Q: What does transition-state theory on rev-vdW-DF2//r2SCAN+rVV10 give for the reaction Si2Cl6 → SiCl3* + SiCl3* at a full inhibitor layer of butanethiol (bound by BuSH → C4H9S* + ½ H2; 5.6 per nm²), less one molecule per cell, on bare TiN(100) (1.78 nm² cell, gas at 10 Pa) (remark: not checked against measurements; from a constrained structure, not a true saddle; the reference layer relaxed to a lower form; with estimated vibrations)?
A: The lg(k/s⁻¹) for the reaction starting from the adsorbed state, 400 °C is -13.9.

Q: What does transition-state theory on r2SCAN+rVV10 give for the reaction RuCpEt(CO)2 → Ru(C5H5)Et(CO)* + CO* (RuCpEt(CO)2 = dicarbonyl(cyclopentadienyl)(ethyl)ruthenium) at a full inhibitor layer of acetylacetone (enol) (bound by Hacac → C5H7O2* + ½ H2; 2.5 per nm²), less one molecule per cell, on bare (0001) face of ruthenium (10 Pa gas pressure, 1.57 nm² cell) (remark: not checked against measurements; from a constrained structure, not a true saddle; the product can fall back, so it assumes a further step that takes 1 s; the top may be a constrained point on the way into the layer; with estimated vibrations)?
A: The log10 of the net turnover frequency in s⁻¹ at 150 °C, neglecting competing reactions is 2.1 and the log10 of the net turnover frequency in s⁻¹ at 250 °C, neglecting competing reactions is 1.1.